Calculated properties

- oxidative addition reaction [Cu(acac)] + NH3 → [CuH(acac)(NH2)] in the gas phase, acac: acetylacetonate: r²SCAN-D4 on a saddle from the learned potential OrbMol-v2 (remark: not checked against measurements; DFT didn't confirm this saddle) saddle-point electronic energy on the singlet PES relative to the reactant asymptote 20.7 kJ/mol